Calculated properties

We ran r2SCAN+D3(BJ)-ATM on zirconium vanadium carbide (Zr2VC) [P63/mmc, hexagonal] and found that its density of states within about 0.2 eV of the Fermi energy is 0.776 states/eV per atom, its spin polarization ratio near the Fermi energy is -5.44 % and its largest single-site spin moment (m_max) is 1.902 μB.